Calculated properties

formula & case & theory & remark & result \\
\hline
non-crystalline HfO$_2$ & reaction Hf-O + NH3 → Hf-NH2 + H-O of one molecule with one Hf-O bond, at one 2.2 Å bond picked as typical, with the attacked Hf bonded to 6 O, and the leaving O to 4 Hf at angles of 99°, 102° and 105° to the bond, in the product & r2SCAN+rVV10 & a learned potential made the glass; other bonds change too; the attacked bond doesn't fully break & leaving-group distance d(Hf–O_lg) at the attacked Hf 2.26 Å; distance between the attacked Hf and the N of the molecule 2.36 Å; internuclear distance r from the transferred H to the N of the attacking molecule 2.79 Å; O(leaving)–H(transferred) distance 1.00 Å \\
non-crystalline HfSiO$_4$ & reaction Hf-O + HCl → Hf-Cl + H-O of one molecule with one Hf-O bond, at one 1.99 Å bond picked for a low transition state, with the attacked Hf bonded to 5 O, and the leaving O to 1 Si and 1 Hf at an angle of 109° to the bond, with the molecule beside it, before it reacts & r2SCAN+rVV10 & a learned potential made the glass & leaving-group distance d(Hf–O_lg) at the attacked Hf 1.99 Å; distance between the attacked Hf and the Cl of the molecule 3.47 Å; internuclear distance r from the transferred H to the Cl of the attacking molecule 1.31 Å; O(leaving)–H(transferred) distance 3.81 Å \\